compound	symmetry	case	theory	remark	volume [Å³/atom]
CuCd	Pnma	-	r²SCAN	-	15.8
Sn4SiGe3	R3m	-	PBEsol	-	28.2
Li2AuBr	Fm-3m	-	r²SCAN	-	20.0
SnGe3O4	P1	+1.5% biaxial strain in the (001) plane	r2SCAN+rVV10	-	16.8
CsCoO2	P4/nmm	-	MACE-MPA-0+D3(BJ) (machine-learned potential)	not the ground state	17.4
ZrTaMn2	Cmmm	-	PBEsol	doubtful: it relaxed to a cell whose proportions differ from the given one's by over 8%	14.7
Au3In2Sn	R32	-	PBEsol	-	21.9
NaAg3ZrSe4	P-43m	-	PBEsol	-	26.9